Within PBEsol, Co1 Ir2 Ru1(100) surface (space group I4/mmm) (7.5 Å film) (remark: doubtful) is found to have an E_surf of 3.36 J/m².

Within r2SCAN+rVV10, a neutral F vacancy in Rb2MgMnF6 (space group Fm-3m) (40-atom cell) is found to have a computed maximum gap around the Fermi energy of 1.645 eV and a computed energy of the lowest unoccupied state relative to the highest occupied state of 1.266 eV.

Y substituting for Pd in Pd2In3 (space group P-3m1) (16.7% Y) was studied in r2SCAN, where its unit-cell parameter a equals 4.699 Å, its unit cell dimension c equals 5.672 Å, its mean distance between the dopant and its 11 nearest neighbours equals 3.059 Å and its per-atom volume change ΔV/V0 equals 8.709 %.

A silicon substitutional on carbon (SiC) (site 1 of 2) in C3 Hf4 O1 (space group Cmmm) (1 in 12) was studied in PBEsol, where its ΔE_sub equals 4.07 eV.

Within PBEsol, a neutral vacancy on the barium sublattice (VBa) (7-fold site) in Ag3 Ba3 Mg1 (space group P-1) (28-atom cell) is found to have a near-Fermi-level density of states (DOS, window half-width ≈ 0.4 eV) of 0.683 states/eV per atom.

A neutral vacancy on the nitrogen sublattice (v_N) (next to 3 Hf and 3 Zr) in Hf3 N8 V1 Zr4 (space group R-3m) (32-atom cell) was studied in PBEsol+DMFT, where its maximum long-time d-shell magnetic moment in the paramagnetic phase equals 1.930 Bohr magnetons and its maximum instantaneous local moment of a d shell equals 2.418 Bohr magnetons.

An oxygen substitutional on nitrogen (O_N) (next to 4 V and 2 W) in C1 N3 V2 W2 (space group Fmm2) (1 in 9) was studied in HSEsol, where its near-Fermi-level density of states (DOS, window half-width ≈ 0.4 eV) equals 0.289 states/eV per atom.

Ba1 Co1 O8 Te2(100) surface (space group C2/m) (8.4 Å film) was studied in PBEsol, where its highest spin moment of any atom equals 1.788 Bohr magnetons.

Mn1 Si2 (space group I4/mmm) was studied in r2SCAN, where its ν (Hill average) equals 0.218.

Zn substituting for Ru in hcp Ru (space group P63/mmc) (1 in 36) was studied in HSE06, where its ΔE_sub equals 0.55 eV.

Within r2SCAN+rVV10, Heusler LiNi2Ge is found to have a near-Fermi-level density of states (DOS, window half-width ≈ 0.4 eV) of 0.574 states/eV per atom.

Cl1 Sb1 Sr4 Te2 (space group I4/mmm) was studied in SevenNet-0 (machine-learned potential), where its C44 equals 9.94 GPa, its ν (Hill average) equals 0.317, its longitudinal sound velocity vl (polycrystalline) equals 3.595 km s⁻¹, its isotropic aggregate VS equals 1.859 km s⁻¹ and its elastic-constant Debye temperature TD equals 186.0 K.